Computed values

Q: What does PET-OMat-S+D3(BJ) (machine-learned potential) give for ordered GaTe<sub>0.25</sub>Se<sub>0.75</sub> [P3m1]?
A: The heat of formation is -0.48 eV atom⁻¹.

Q: What does PBE give for LaCoSb3 [C2/m] (remark: doubtful: it includes the strain energy of another functional's geometry)?
A: The heat of formation is -0.38 eV atom⁻¹.